Simulation summary

Crystal & Space group & Case & Theory & Minimum optical phonon frequency ω$_{min}$ at the Γ point (imaginary modes negative) [cm^-1] \\
\hline
WMoSe$_4$ & P$\bar{6}$m2, hexagonal & -1.5% axial strain in the [0001] direction & GFN1-xTB (tight binding) & 23.55 \\
Zn$_4$S$_2$SeTe & P3m1, trigonal & - & GGA-PBEsol & 39.88 \\